r²SCAN+rVV10 run on rhombohedral Sb2Te3 [R-3m], Pt on Sb's site finished: distance from the Pt atom to its nearest neighbour, Te (charge +1) = 2.73 Å, displacement of the Pt atom from the lattice site (charge +1) = 0.32 Å, distance from the Pt atom to its nearest neighbour, Te (charge -1) = 2.69 Å, displacement of the Pt atom from the lattice site (charge -1) = 0.16 Å